* Sn3In [Pm-3m, no. 221]: r2SCAN+rVV10 calculated density 7.35 g/cm^3, ΔE vs. competing phases 139 meV/atom, cohesive energy E_c 3.12 eV per atom, D(E_F) 0.65 per eV per atom